DFT results

| crystal | space group | system | method | remark | overall reaction energy, normalized per atom removed [eV] |
|---|---|---|---|---|---|
| MgO(100) at zero adsorbate coverage | - | reaction Mg* + 2 HCl(g) + TMEDA(g) → Mg vacancy holding 2 H + MgCl2(TMEDA)(g) (TMEDA = tetramethylethylenediamine) at a top Mg atom (originally bonded to 5 O), lateral cell area of 1.41 nm² | r²SCAN+rVV10 | not checked against measurements | -1.34 |
| GaF$_{3}$ in its bulk form | R-3c | etch reaction GaF3(s) + NH3(g) → GaF3(NH3)(g) | HSE06-D3(BJ)//r²SCAN+rVV10 | only r2SCAN+rVV10 has a lab check's verdict | 0.87 |
| solid Mo | Im-3m | etch reaction Mo(s) + Hacac(g) → Mo(acac)(g) + 0.5 H2(g) | rev-vdW-DF2//r²SCAN+rVV10 | only r2SCAN+rVV10 has a lab check's verdict; another spin state is close in energy | 5.03 |
| Ru(0001) with an adatom | - | reaction Ru* + Hacac(g) → Ru(acac)(g) + 0.5 H2(g) at the added Ru atom (originally bonded to 3 Ru), lateral cell area of 1.57 nm² | r²SCAN+rVV10 | not checked against measurements; another spin state is close in energy | 3.48 |
| HfF$_{4}$(100) slab | - | reaction Hf* + 4 F* + Htfac(g) → Hf vacancy + HfF3(tfac)(g) + HF(g) (tfac = trifluoroacetylacetonate) at a top Hf atom (originally bonded to 6 F), lateral cell area of 1.52 nm² | rev-vdW-DF2//r²SCAN+rVV10 | r2SCAN+rVV10 missed its lab check on which materials etch | 2.63 |
| fluorinated anatase TiO$_{2}$(101) at 10.3 F/nm² | - | reaction Ti* + 4 F* + 2 Hacac(g) → Ti vacancy + TiF2(acac)2(g) + 2 HF(g) at a top Ti atom (originally bonded to 4 O and 2 F), lateral cell area of 1.16 nm² | RPBE//r²SCAN+rVV10 | r2SCAN+rVV10 missed its lab check on which materials etch | 1.88 |
| ZrF$_{4}$ (β polymorph), (100) surface | - | reaction Zr* + 4 F* + 4 Hhfac(g) → Zr vacancy + Zr(hfac)4(g) + 4 HF(g) at a top Zr atom (originally bonded to 6 F), lateral cell area of 1.54 nm² | RPBE//r²SCAN+rVV10 | r2SCAN+rVV10 missed its lab check on which materials etch | 2.05 |
| amorphous form of AlOF | - | reaction Al* + 3 F* + 2 SiBr4(g) → Al vacancy + AlFBr2(g) + 2 SiFBr3(g) at a top Al atom (originally bonded to 4 F and 2 O), surface: rebuilt, cell area: 1.39 nm² | RPBE//r²SCAN+rVV10 | r2SCAN+rVV10 missed its lab check on which materials etch; one site of one small amorphous model | 2.52 |
| fluorinated monoclinic ZrO2(-111), with 18.0 F per nm² | - | reaction Zr* + 4 F* + 4 HI(g) → Zr vacancy + ZrI4(g) + 4 HF(g) at a top Zr atom (originally bonded to already come out onto the surface, 6.4 Å from its site, and has 6 F), in a rebuilt form of the surface, 1.33 nm² cell | ωB97M-V//r²SCAN+rVV10 | r2SCAN+rVV10 missed its lab check on which materials etch; the surface has many rebuilt forms, and lower ones may exist; the surface is metastable, as it has a lower form | 3.92 |
| a-Al$_{2}$O$_{3}$ with 7.2 F/nm² | - | reaction Al* + 3 F* + HCl(g) → Al vacancy + AlF2Cl(g) + HF(g) at a top Al atom (originally bonded to 2 O and 2 F), lateral cell area of 1.11 nm² | rev-vdW-DF2//r²SCAN+rVV10 | r2SCAN+rVV10 missed its lab check on which materials etch; one patch of a glass that a learned potential made; the surface is metastable, as it has a lower form | 3.00 |
| fluorinated beta-Ga$_{2}$O$_{3}$(010), 11.6 F/nm² | - | reaction Ga* + 3 F* + pyridine(g) → Ga vacancy + GaF3(py)(g) (py = pyridine) at a top Ga atom (originally bonded to 3 F and 2 O), lateral cell area of 1.37 nm² | r²SCAN+rVV10 | not checked against measurements; the surface is metastable, as it has a lower form | 3.10 |
| SnF$_{4}$(001) slab | - | reaction Sn* + 4 F* + 2 Hhfac(g) → Sn vacancy + SnF2(hfac)2(g) + 2 HF(g) at a top Sn atom (originally bonded to 6 F), lateral cell area of 1.65 nm² | RPBE//r²SCAN+rVV10 | r2SCAN+rVV10 missed its lab check on which materials etch | 1.54 |